Simulation summary

Task: estimate the r2SCAN meta-GGA result for Au₂MgS₂SeSiTe (space group Cc, #9).
Answer: ΔH_f -0.34 eV/atom

Task: estimate the HSE06 hybrid DFT result for Sc₆SeTe₈ (space group P3m1, #156) ((0001) plane strained biaxially by +2%, remaining dimensions unchanged).
Answer: theoretical E_g (direct) 1.905 eV